Within band alignment (HSE06, as a correction to r²SCAN+rVV10), the (100) facet of iodine pentafluoride (IF₅) [I4] (against: CdTe) is found to have a barrier for electrons from CdTe by HSE06 of -0.31 eV, a barrier for holes from CdTe by HSE06 of 5.25 eV and a limiting barrier from CdTe by HSE06 of -0.31 eV.